Calculated properties

compound; system; theory; remark; relative contribution of the soft mode to the lattice dielectric constant along c
(La, Al) co-substituted perovskite SrTiO₃ (1 La on Sr sites and 1 Al on Ti sites per 4 formula units); lowest arrangement found, (111) film clamped to the lattice of SrRuO3, space group P1, pseudocubic axes a ≤ b ≤ c; DFT (LDA); "the same calculation in r2SCAN+rVV10 missed its lab check; functionals disagree on how polar it is; for one orientation of the dopants; the cell is polar, so this may be a frozen ferroelectric's response; r2SCAN+rVV10 missed a lab check of how strain shifts anatase's soft mode; omits the quantum motion that keeps real SrTiO3 non-polar"; 0.12
perovskite SrTiO₃ with 1 V_Ti + 2 V_O per 8 f.u.; lowest-energy config. found, stress = 0, SG P1, pseudocubic a ≤ b ≤ c; r²SCAN+rVV10; "this method missed its lab check; the cell is polar, so this may be a frozen ferroelectric's response; omits the quantum motion that keeps real SrTiO3 non-polar"; 0.17